Relaxed structures from a DFT study of Cu at the coincidence interface of Ru(0001) with β-Si3N4(0001)

They can include metastable forms and reference structures, such as a clean host or a free molecule. Learned potentials proposed many of the starting structures, and made any amorphous part.

A slab (CuN96Ru150Si72, net moment 1 μB), relaxed in r2SCAN with the first 67 atoms held:
319
Lattice="13.5215 0 0 -6.7608 11.71 0 0 0 35.77" pbc="T T F"
N 11.282 1.07 15.294
N 2.063 1.39 15.295
N 6.953 1.432 15.294
N 4.525 4.998 15.295
N 0.169 5.326 15.295
N 8.827 5.316 15.28
N -2.257 8.893 15.28
N 2.044 9.211 15.294
N 6.948 9.215 15.28
Si 5.221 1.648 15.429
Si -1.186 2.462 15.429
Si 9.543 3.704 15.356
Si -1.563 5.524 15.421
Si 5.563 6.399 15.421
Si 2.723 7.604 15.429
Si 5.194 9.401 15.356
Si -1.219 10.318 15.356
Si -4.003 11.5 15.421
N 4.496 0.027 15.486
N -2.228 3.9 15.486
N 4.488 7.787 15.486
N 9.013 0.001 16.692
Si 10.805 0.17 16.692
Si 7.971 1.469 16.692
N 8.974 2.833 16.679
N 2.252 3.904 16.69
Si 8.375 6.158 16.708
N -4.508 7.808 16.66
Si -2.761 8.08 16.708
Si 7.904 9.185 16.708
Si 1.502 10.075 16.692
N -0.181 10.261 16.679
N 4.724 10.329 16.679
Si 1.597 2.174 16.758
N -0.166 2.264 16.848
N 4.882 2.631 16.848
Si 4.079 4.202 16.758
Si 1.082 5.337 16.758
N 2.041 6.818 16.848
N -2.109 6.414 16.856
N 6.606 6.427 16.856
N -4.501 10.583 16.856
Ru -3.128 5.488 18.645
Ru 6.313 7.772 18.645
Ru -3.189 10.163 18.645
Ru 2.24 0.791 18.666
Ru -0.457 0.888 18.69
Ru 6.22 3.066 18.69
Ru 9.002 3.11 18.708
Ru 4.955 5.45 18.666
Ru 7.588 5.405 18.734
Ru -0.438 5.472 18.666
Ru -1.716 7.775 18.734
Ru 0.995 7.76 18.69
Ru -0.434 10.147 18.708
Ru -5.877 10.243 18.734
Ru 4.95 10.166 18.708
Ru 4.944 0.763 18.763
Ru 3.578 3.05 18.85
Ru -1.814 3.144 18.763
Ru 0.849 3.183 18.85
Ru 2.329 5.48 18.85
Ru -4.508 7.808 18.815
Ru 3.627 7.806 18.763
Ru 7.614 0.785 18.866
Ru 10.392 0.82 18.866
Ru 2.272 10.108 18.866
Cu -0.059 0.609 6.377
N 4.466 0.032 6.522
N 11.274 3.883 6.504
N 4.511 7.797 6.502
N 11.52 0.947 6.722
N 1.736 1.27 6.73
N 6.958 1.449 6.708
N 4.49 4.95 6.697
N 0.205 5.299 6.698
N 8.811 5.328 6.694
N -2.253 8.88 6.697
N 2.069 9.239 6.691
N 6.954 9.358 6.703
Si -4.131 11.533 6.662
Si -1.322 2.45 6.919
Si 9.577 3.945 6.941
Si -1.377 5.354 6.945
Si 5.311 6.3 6.942
Si 2.808 7.841 6.941
Si -1.479 10.266 6.933
Si 5.37 1.426 6.96
Si 5.372 9.247 6.961
N 9.037 0.016 8.035
Si 7.971 1.428 8.043
Si 1.212 5.313 8.05
Si 8.297 6.204 8.04
N 8.996 7.81 8.049
Si -2.768 8.011 8.035
Si 1.536 10.11 8.032
Si 10.788 0.167 8.076
Si 1.519 2.289 8.09
N 9.096 2.83 8.136
N 2.253 3.886 8.054
Si 4.001 4.078 8.054
N -2.074 6.346 8.145
N 6.517 6.433 8.141
N 2.294 6.745 8.147
Si 7.984 9.255 8.059
N -0.236 10.342 8.128
N 4.66 2.426 8.155
N -0.236 2.619 8.239
N 4.667 10.222 8.171
N -4.463 10.639 8.162
N 11.299 1.015 9.57
N 1.992 1.427 9.574
N 7.005 1.482 9.564
Si 5.237 1.614 9.621
Si 9.489 3.741 9.61
N 11.253 3.925 9.574
N 4.532 4.901 9.569
N 8.726 5.33 9.556
N 0.244 5.388 9.571
Si -1.515 5.54 9.621
Si 5.535 6.351 9.619
Si 2.72 7.639 9.618
N 4.497 7.799 9.555
N -2.225 8.807 9.559
N 1.976 9.239 9.557
N 6.993 9.271 9.568
Si 5.241 9.414 9.629
Si -1.216 10.258 9.599
Si -4.02 11.53 9.578
N -2.244 11.704 9.56
Si -1.232 2.485 9.656
N 9.012 0.003 11.006
Si 10.766 0.189 11.01
Si 7.972 1.432 11.002
Si 1.537 2.289 11.014
N 4.735 2.473 11.048
N 9.01 2.869 11.027
N 2.25 3.906 11.014
Si 4.007 4.085 11.01
Si 1.213 5.334 11.011
Si 8.291 6.201 10.995
N -2.023 6.383 11.048
N 6.527 6.37 11.042
N 2.246 6.774 11.046
N -4.51 7.81 10.998
Si -2.755 7.996 10.996
Si 7.981 9.244 10.997
Si 1.532 10.098 11
N -0.227 10.273 11.025
N 4.731 10.281 11.036
N -4.509 10.681 11.035
N -0.229 2.473 11.07
N 6.983 1.457 12.448
N 8.77 5.329 12.437
N -2.24 8.841 12.439
N 2.008 9.227 12.446
N 6.987 9.261 12.441
N 4.504 0.003 12.498
N 11.286 1.033 12.453
N 2.012 1.423 12.458
Si 5.221 1.618 12.5
Si -1.212 2.477 12.514
Si 9.511 3.722 12.468
N -2.253 3.908 12.502
N 4.522 4.936 12.455
N 0.223 5.358 12.457
Si -1.536 5.522 12.497
Si 5.544 6.377 12.495
Si 2.746 7.621 12.499
N 4.506 7.805 12.496
Si 5.225 9.421 12.473
Si -1.218 10.285 12.464
Si -4.013 11.524 12.486
N 9.012 0.001 13.913
Si 10.773 0.182 13.884
Si 7.974 1.437 13.881
Si 1.54 2.286 13.895
N -0.217 2.464 13.949
N 4.736 2.486 13.942
N 9.017 2.868 13.893
N 2.252 3.905 13.92
Si 4.011 4.094 13.894
Si 1.209 5.333 13.894
Si 8.296 6.197 13.872
N -2.031 6.382 13.94
N 6.538 6.375 13.938
N 2.241 6.766 13.941
N -4.508 7.809 13.894
Si -2.754 7.995 13.871
Si 7.977 9.238 13.872
Si 1.526 10.093 13.881
N -0.233 10.282 13.893
N 4.731 10.274 13.897
N -4.511 10.669 13.937
Ru 0.914 1.538 20.807
Ru 3.59 1.502 20.829
Ru 6.286 1.565 20.815
Ru 11.733 1.576 20.816
Ru -0.495 3.942 20.829
Ru 4.968 3.925 20.808
Ru 7.649 3.887 20.795
Ru 10.34 3.92 20.769
Ru 0.873 6.242 20.806
Ru 9.008 6.202 20.791
Ru 3.66 6.261 20.828
Ru -3.118 8.603 20.791
Ru -0.434 8.584 20.795
Ru 2.259 8.562 20.817
Ru 4.985 8.6 20.769
Ru 7.627 8.61 20.791
Ru -1.807 10.896 20.767
Ru 6.304 10.945 20.794
Ru 8.99 1.58 20.888
Ru 2.252 3.902 20.854
Ru -1.828 6.235 20.871
Ru 6.312 6.271 20.871
Ru -4.489 10.912 20.87
Ru 0.894 10.898 20.888
Ru 3.634 10.936 20.889
Ru 2.248 0.774 22.945
Ru 0.883 3.118 22.949
Ru 3.617 3.111 22.948
Ru -0.456 5.471 22.944
Ru 2.256 5.483 22.948
Ru 4.964 5.465 22.944
Ru 7.664 5.461 22.939
Ru 10.348 5.46 22.947
Ru -1.802 7.811 22.94
Ru 6.311 7.824 22.947
Ru -3.144 10.14 22.947
Ru 7.656 10.149 22.94
Ru 4.962 0.764 22.965
Ru 7.645 0.776 22.958
Ru 10.369 0.796 22.958
Ru 13.065 0.784 22.954
Ru 6.306 3.118 22.953
Ru 9.012 3.144 22.954
Ru 11.701 3.128 22.964
Ru 0.906 7.809 22.953
Ru 3.616 7.819 22.965
Ru 9.013 7.807 22.959
Ru -0.471 10.138 22.954
Ru 2.265 10.14 22.957
Ru 4.976 10.14 22.955
Ru 0.903 1.561 25.111
Ru 3.601 1.559 25.109
Ru 6.306 1.563 25.115
Ru 9.011 1.561 25.114
Ru 11.721 1.56 25.115
Ru -0.451 3.904 25.109
Ru 2.252 3.902 25.088
Ru 4.954 3.903 25.111
Ru 7.659 3.904 25.107
Ru 10.361 3.906 25.112
Ru -1.807 6.244 25.115
Ru 0.899 6.24 25.111
Ru 3.606 6.24 25.11
Ru 6.31 6.246 25.114
Ru 9.01 6.243 25.103
Ru -3.155 8.584 25.102
Ru -0.453 8.583 25.107
Ru 2.25 8.58 25.114
Ru 4.961 8.587 25.113
Ru 7.661 8.588 25.102
Ru -4.507 10.924 25.116
Ru -1.806 10.922 25.113
Ru 0.901 10.925 25.115
Ru 3.605 10.928 25.116
Ru 6.311 10.928 25.109
Ru -0.449 0.778 27.248
Ru 2.252 0.778 27.237
Ru 4.955 0.776 27.25
Ru 7.661 0.777 27.24
Ru 10.365 0.777 27.241
Ru 0.9 3.12 27.241
Ru 3.604 3.118 27.241
Ru 6.307 3.121 27.248
Ru 9.011 3.121 27.241
Ru -0.453 5.461 27.237
Ru 2.252 5.462 27.24
Ru 4.956 5.462 27.236
Ru 7.662 5.463 27.239
Ru 10.362 5.464 27.242
Ru -1.807 7.804 27.24
Ru 0.898 7.801 27.249
Ru 6.311 7.805 27.242
Ru -3.157 10.142 27.242
Ru -0.452 10.143 27.241
Ru 2.252 10.145 27.242
Ru 4.958 10.147 27.241
Ru 7.661 10.143 27.24
Ru 11.716 3.121 27.251
Ru 3.606 7.803 27.251
Ru 9.013 7.803 27.253
Ru 0.899 1.562 29.289
Ru 3.604 1.556 29.288
Ru 6.309 1.56 29.288
Ru 9.012 1.557 29.288
Ru 11.718 1.556 29.288
Ru -0.453 3.899 29.288
Ru 2.253 3.9 29.281
Ru 4.953 3.897 29.288
Ru 7.662 3.9 29.287
Ru 10.363 3.902 29.288
Ru -1.804 6.241 29.293
Ru 0.903 6.24 29.288
Ru 3.604 6.242 29.288
Ru 6.307 6.241 29.293
Ru 9.012 6.242 29.29
Ru -3.156 8.584 29.29
Ru -0.454 8.584 29.288
Ru 2.25 8.581 29.288
Ru 4.96 8.585 29.288
Ru 7.66 8.583 29.29
Ru -4.509 10.928 29.294
Ru -1.806 10.923 29.288
Ru 0.901 10.926 29.288
Ru 3.603 10.927 29.289
Ru 6.31 10.924 29.287
